Task: estimate the TPSSh result for Y2SeO6 in I-42m (-3% equibiaxial strain in (110), other strain components zero).
Answer: computed smallest direct gap 5.137 eV